Simulation summary

crystal & space group & theory & result \\
\hline
NaBa3PdO6 & R-3c & DFT-r2SCAN & ħω_p 0.81 eV; √⟨v_F²⟩ 0.79 ×10⁵ m/s; resistivity–mean free path product (ρλ) 64.6 ×10⁻¹⁶ Ω m²; minimum unscreened plasma frequency 0.80 eV; maximum plasma frequency 0.82 eV; ρ_0λ along the best axis 61.5 ×10⁻¹⁶ Ω m² \\
Cs3Au2Br7 & I4/mmm & r²SCAN+rVV10 & spectral width of the indefinite-permittivity range 0.75 eV; average interband contribution to Im(ε) in the 800–2500 nm range 5.1 \\
ThFe4Al8 & I4/mmm & DFT-r2SCAN & cell volume per atom 15 Å3/atom \\
BiFe(BO3)2 & R-3 & r²SCAN+U shifted to the HSE06 gap & ordinary index n_o at 589 nm (E ⊥ c) 2.19; refractive index along the c axis at 589 nm 2.12 \\